Task: estimate the r2SCAN+rVV10 result for PtC (space group R-3m) (on the lattice of PtB).
Answer: electronic DOS in a window of about ±0.2 eV centered on the Fermi energy 0.367 states/eV per atom and mean Fermi velocity ⟨vF⟩ 5.669 10⁵ m/s

Task: estimate the hybrid DFT (HSE06) result for Ca₂Ge₃LaPdPt₂ (space group Amm2, orthorhombic).
Answer: electronic DOS in a window of about ±0.2 eV centered on the Fermi energy 0.406 states/eV per atom

Q: What does LDA (VWN) give for NbNi₂PdSi₄ (space group Pm, monoclinic)?
A: The electronic DOS in a window of about ±0.2 eV centered on the Fermi energy is 0.358 states/eV per atom.

Q: What does DFT (PBEsol) give for Cd₄SnTe₅ (space group I4/mmm, tetragonal)?
A: The electronic DOS in a window of about ±0.2 eV centered on the Fermi energy is 0.319 states/eV per atom.

Q: What does hybrid DFT (HSE06) give for Ir₃Pt₅ (space group P4/mmm, tetragonal) (remark: doubtful)?
A: The electronic DOS in a window of about ±0.2 eV centered on the Fermi energy is 0.920 states/eV per atom.

Task: estimate the hybrid DFT (HSE06) result for Bi₂LaNi (space group P4/nmm, tetragonal).
Answer: electronic DOS in a window of about ±0.2 eV centered on the Fermi energy 0.478 states/eV per atom

Q: What does PBEsol+SOC give for Ba₂NiO₆Pt (space group Fm-3m, cubic)?
A: The electronic DOS in a window of about ±0.2 eV centered on the Fermi energy is 0.739 states/eV per atom, the highest spin moment of any atom is 1.596 μB and the largest orbital moment magnitude on any atom is 0.149 μB.

Q: What does DFT (LDA) give for Mo₂Ni (space group I4/mcm, tetragonal) ((001) biaxial strain, ε = +0.8%)?
A: The electronic DOS in a window of about ±0.2 eV centered on the Fermi energy is 1.067 states/eV per atom.

Q: What does DFT (r2SCAN) give for MgAl2Ga (space group I-4m2) (on the lattice of MgIn2Ga)?
A: The electronic DOS in a window of about ±0.2 eV centered on the Fermi energy is 0.396 states/eV per atom and the mean Fermi velocity ⟨vF⟩ is 12.22 10⁵ m/s.

Q: What does optPBE-vdW give for NiRu₃W₂ (space group Cm, monoclinic) ((100) biaxial strain, ε = -1.2%)?
A: The electronic DOS in a window of about ±0.2 eV centered on the Fermi energy is 1.087 states/eV per atom, the strain energy per atom is 4.702 meV atom⁻¹ and the direction-averaged in-plane stress σip (positive for tension) is -4.280 GPa.

Task: estimate the DFT (r2SCAN) result for CuSeSn₆Te (space group P-6, hexagonal).
Answer: electronic DOS in a window of about ±0.2 eV centered on the Fermi energy 0.456 states/eV per atom

Task: estimate the LAK result for MoNb₂Pt (space group P4/mmm, tetragonal).
Answer: electronic DOS in a window of about ±0.2 eV centered on the Fermi energy 0.853 states/eV per atom and mean Fermi velocity ⟨vF⟩ 4.120 10⁵ m/s

Q: What does LAK give for AlPt₄ (space group I4/m, tetragonal)?
A: The electronic DOS in a window of about ±0.2 eV centered on the Fermi energy is 0.999 states/eV per atom.

Q: What does HSE06+D3(BJ) give for NbSeSi (space group P4/nmm, tetragonal) ((001) biaxial strain, ε = +0.8%)?
A: The electronic DOS in a window of about ±0.2 eV centered on the Fermi energy is 0.288 states/eV per atom.

Q: What does HISS give for In₃Pd₂PtTi₃ (space group P-62m, hexagonal) (uniaxial [0001] strain of +2.4%)?
A: The electronic DOS in a window of about ±0.2 eV centered on the Fermi energy is 0.257 states/eV per atom and the highest spin moment of any atom is 1.064 μB.

Q: What does DFT (PBEsol) give for PdPt₄ (space group C2/m, monoclinic) (uniaxial [010] strain of -0.5%)?
A: The electronic DOS in a window of about ±0.2 eV centered on the Fermi energy is 1.830 states/eV per atom, the strain energy per atom is 0.186 meV atom⁻¹ and the axial stress under uniaxial loading (tensile positive) is -1.059 GPa.

Task: estimate the DFT (PBEsol) result for YScAu2Cd2 (space group P4/mmm) (+3% biaxial strain in the (110) plane).
Answer: electronic DOS in a window of about ±0.2 eV centered on the Fermi energy 0.503 states/eV per atom, strain energy per atom 19.18 meV atom⁻¹ and direction-averaged in-plane stress σip (positive for tension) 4.771 GPa

Task: estimate the DFT (r2SCAN) result for B₄Cr₃ (space group Immm, orthorhombic) (4 GPa).
Answer: electronic DOS in a window of about ±0.2 eV centered on the Fermi energy 0.590 states/eV per atom

Q: What does MS-B86bl give for SnTe (space group I4/mmm)?
A: The electronic DOS in a window of about ±0.2 eV centered on the Fermi energy is 0.220 states/eV per atom and the mean Fermi velocity ⟨vF⟩ is 5.979 10⁵ m/s.

Q: What does DFT (LDA) give for CGeSn (space group I-4m2, tetragonal)?
A: The electronic DOS in a window of about ±0.2 eV centered on the Fermi energy is 0.290 states/eV per atom.

Task: estimate the hybrid DFT (HSE06) result for LaLiMg₂ (space group Fm-3m, cubic).
Answer: electronic DOS in a window of about ±0.2 eV centered on the Fermi energy 0.348 states/eV per atom and mean Fermi velocity ⟨vF⟩ 4.153 10⁵ m/s

Task: estimate the SCAN result for Co₃IrTa₂ (space group R-3m, rhombohedral).
Answer: electronic DOS in a window of about ±0.2 eV centered on the Fermi energy 0.924 states/eV per atom, spin polarization P close to the Fermi level -9.73 % and highest spin moment of any atom 1.542 μB

Task: estimate the HSEsol result for LuSi₂Y (space group Amm2, orthorhombic) (remark: doubtful: differences from other cells or methods may come from unequal k-meshes, smearings or other settings).
Answer: electronic DOS in a window of about ±0.2 eV centered on the Fermi energy 0.397 states/eV per atom

Q: What does hybrid DFT (HSE06) give for cadmium monoxide (space group Pm-3m, cubic)?
A: The electronic DOS in a window of about ±0.2 eV centered on the Fermi energy is 0.175 states/eV per atom and the mean Fermi velocity ⟨vF⟩ is 1.414 10⁵ m/s.